1. tetragonal PdAgSn (space group P4/nmm, tetragonal), fixed PdNiSn cell: SOGGA calculated band gap 0.00 eV
2. hexagonal trititanium aluminide (space group P63/mmc, hexagonal), biaxially strained by +1% in the (11-20) plane, cell otherwise fixed: r2SCAN calculated band gap 0.00 eV [measured: unstrained Ti3Al (P63/mmc): band gap = 0 eV (metallic, no gap)]
3. orthorhombic Au2ZnSiSe4 (space group Pmn21, orthorhombic), uniaxial strain ∥ [001]: -3%, transverse dimensions constant: r2SCAN calculated band gap 1.23 eV
4. Ca2Ag (space group I4/mcm): r2SCAN-L calculated band gap 0.00 eV